Task: estimate the DFT-PBEsol result for the band of the C-C stretch of CH bonded to two C and Hf (the lower in wavenumber of 2 such; one mode per cell) at the reacting site after the step O-Hf(C5H5)(NMe2)2* → O-HfH(C5H5)(NMe2)* + MeN=CH2 (earlier: HfCp(NMe2)3 binds at O-H and loses NMe2 as HNMe2) on SiO2(101) (α-cristobalite, 4.9 single silanols/nm²) (lateral cell size 1.6 nm²) (remark: not checked against measurements; the product may have lower forms).
Answer: absolute IR intensity A per cell (E-field perpendicular to the surface) 0.4 km/mol